Calculated properties

Q: What does SevenNet-0 (machine-learned potential) give for SrZrSbAsO8 (space group No. 8)?
A: The formation energy per atom is -2.1 eV/atom.

Task: estimate the DFT-PBEsol result for TaWTi$_2$C$_4$ (space group #12) (remark: without LO-TO splitting).
Answer: highest-frequency Γ mode without LO–TO splitting 718 cm⁻¹

Task: estimate the SevenNet-l3i5 (machine-learned potential) result for MgY$_2$SiSe$_6$ (space group #148).
Answer: stiffness matrix element C44 25.14 GPa, isotropic Poisson ratio (VRH) 0.324, longitudinal acoustic velocity (polycrystalline average) 4.080 km s⁻¹, transverse elastic wave velocity in the polycrystal 2.082 km s⁻¹ and Debye temperature from elastic wave velocities 237.2 K

Q: What does DFT-PBEsol give for Ti$_2$WP$_2$ (space group #127)?
A: The lowest q = 0 optical phonon frequency ν$_{opt}$ (minus sign if imaginary) is 125.6 cm⁻¹.

Task: estimate the DFT-PBEsol result for Nb$_2$V$_2$B$_3$ (space group #12).
Answer: electronic density of states near the Fermi level (within about 0.2 eV) 0.468 states/eV per atom, Hill shear modulus 121.5 GPa, Young's modulus (Voigt–Reuss–Hill average) 301.9 GPa, isotropic Poisson ratio (VRH) 0.243, longitudinal acoustic velocity (polycrystalline average) 7.528 km s⁻¹ and transverse elastic wave velocity in the polycrystal 4.387 km s⁻¹

Q: What does PET-OMat-S (machine-learned potential) give for Cs$_2$SrClI$_3$ (space group #71)?
A: The mean atomic volume is 52 Å3/atom.

Task: estimate the DFT-r2SCAN result for ordered In$_{0.625}$Ga$_{0.375}$As (space group #12) (remark: doubtful).
Answer: electronic density of states near the Fermi level (within about 0.4 eV) 0.458 states/eV per atom

Task: estimate the MACE-MPA-0 (machine-learned potential) result for Pd$_6$Au$_5$Cd (space group #10).
Answer: K$_0$ 135 GPa

Task: estimate the DFT-r2SCAN result for MgMn$_3$Hg$_2$Te$_6$ (space group #5) (on the lattice of MgCd3Hg2Te6).
Answer: largest on-site spin moment 4.464 Bohr magnetons

Q: What does HSE12 give for Ru$_2$Ni$_3$Ag$_3$ (space group #25)?
A: The net spin moment is 0.9 Bohr magnetons per atom.

Q: What does PET-OMat-S (machine-learned potential) give for LuZnF$_5$ (space group #15) (remark: without LO-TO splitting)?
A: The highest-frequency Γ mode without LO–TO splitting is 543 cm⁻¹.

Task: estimate the DFT-PBEsol result for O8P2PbTi (space group C2/m, #12).
Answer: mean atomic volume 13 Å3/atom

Q: What does PET-MAD-S 1.6 (machine-learned potential) give for GeTl$_2$S$_4$ (space group #12)?
A: The lowest q = 0 optical phonon frequency ν$_{opt}$ (minus sign if imaginary) is -37.82 cm⁻¹.

Q: What does DFT-PBEsol give for Ti$_2$Ni$_7$ (space group #69)?
A: The mean atomic volume is 11 Å3/atom.

Task: estimate the BEEF-vdW result for WSn$_4$C$_5$ (space group #156).
Answer: mean atomic volume 16 Å3/atom

Task: estimate the SG4 result for CaYPd4Si2P2 (space group P4mm) (+1% uniaxial strain along [110]).
Answer: 589 nm reflectivity 47.00 %, n(589 nm) 2.661, extinction coefficient at 589 nm 2.584, n(193 nm) 1.883 and extinction coefficient at 193 nm 1.770

Task: estimate the DFT-PBEsol result for MnCo$_7$ (space group #225) (+2% biaxial strain in the (001) plane).
Answer: net spin moment 1.5 Bohr magnetons per atom

Q: What does DFT-HSE06 give for CaLaPd$_2$As$_2$ (space group #164) (on the lattice of BaLaPd2As2)?
A: The electronic density of states near the Fermi level (within about 0.2 eV) is 0.189 states/eV per atom.

Task: estimate the DFT-PBEsol result for MgZn$_3$SeTe$_3$ (space group #160).
Answer: mean atomic volume 28 Å3/atom

Task: estimate the DFT (LDA) result for C$_6$H$_{18}$Cr$_2$N$_{12}$ (space group #148) (at 1 GPa).
Answer: net spin moment 0.2 Bohr magnetons per atom

Q: What does SevenNet-l3i5 (machine-learned potential) give for Ti$_4$Ru$_5$Al (space group #123) (-1.2% uniaxial strain along [100])?
A: The mean atomic volume is 14 Å3/atom.

Task: estimate the DFT-HSE06 result for Ag$_8$Al (space group #139).
Answer: calculated band gap 0.0 eV

Q: What does DFT-PBEsol give for Sc$_2$AgCu$_2$ (space group #139)?
A: The lowest q = 0 optical phonon frequency ν$_{opt}$ (minus sign if imaginary) is 104.5 cm⁻¹.

Q: What does DFT-HSE06 give for BaPdAuGa (space group #160) (remark: without LO-TO splitting)?
A: The highest-frequency Γ mode without LO–TO splitting is 170 cm⁻¹.